DFT results

Formula & Symmetry & Functional & Computed band gap [eV] \\
\hline
K5NaBr6 & C2/m & hybrid DFT (HSE06) & 5.6 \\
SrCaW2O8 & I-4m2 & hybrid DFT (HSE06) & 6.1 \\
YSF & Pnma & DFT (r2SCAN) & 3.5 \\
trigonal Mg$_2$LaLiGe$_2$ & P$\bar{3}$m1 & hybrid DFT (HSE06) & 0.0 \\